When substitutional Ru on Al sites at the Σ3 (112)[1-10] STGB in CsCl-structured RuAl (1.15 solute atoms per nm²) is calculated with DFT-r2SCAN, the smallest distance between two Ru atoms is 2.48 Å, the minimum Ru-Al internuclear distance is 2.99 Å, the q<sub>Bader</sub>(Ru solute) is -0.05 e and the normal expansion relative to the clean grain boundary is 0.02 Å.
We ran PBEsol on r²SCAN geometries on Ru in solid solution in osmium (No. 194) (remark: the same calculation in r2SCAN missed its lab check on differences between solutes) and found that its equilibrium E<sub>a</sub> for diffusion via vacancies, from the ground-state site is 6.71 eV.